Computed values

β-silicon carbide, W(Si), 3C, Q = +1, total spin 1/2, approximately D_2d site symmetry; r²SCAN on HSE06 geometries; integrated spin density summed over all C sites: 0.13 electrons; integrated spin density summed over all Si sites: 0.18 electrons; integrated spin density summed over all W sites: 0.69 electrons
diamond (carbon), W(C), charge state -1, S = 1/2, approximately D_2d symmetry; PBEsol on HSE06 geometries; integrated spin density summed over all C sites: 0.39 electrons; integrated spin density summed over all W sites: 0.61 electrons